Computed values

When ordered Ca2IrRhAl0.5Ga0.5 (space group C2) is calculated with r2SCAN meta-GGA, the density of states within about 0.2 eV of the Fermi level is 0.383 states/eV per atom.
When C6BrCl2N3O6 (space group C2) (at 1.5 gigapascals) is calculated with r²SCAN+D3(BJ), the volume is 15.1 Å³ per atom.
When Zr6GaP2 (space group P-62m) ((0001)-plane biaxial strain: +3%, cell clamped out of plane) is calculated with MVS, the density of states within about 0.2 eV of the Fermi level is 0.294 states/eV per atom.
When NbCo3Ti2 (space group P4/mmm) is calculated with MACE-MPA-0 (machine-learned potential) (remark: without LO-TO splitting), the highest zone-center phonon frequency is 269 cm⁻¹.
We ran r2SCAN meta-GGA on Sr2InBi5 (space group Cmmm) and found that its density of states within about 0.2 eV of the Fermi level is 0.586 states/eV per atom and its energy relative to the I4/mmm structure is 5.38 meV/atom.
When InSbTe2 (space group P4/mmm) is calculated with MACE-MPA-0 (machine-learned potential), the bulk modulus is 35 GPa.
When Ru4IrCoSi2 (space group P-4m2) is calculated with r2SCAN meta-GGA, the volume is 13.3 Å³ per atom.
We ran HSE06 hybrid DFT on Fr3Rb2AgSbP (space group R3m) and found that its computed smallest direct gap is 1.500 eV.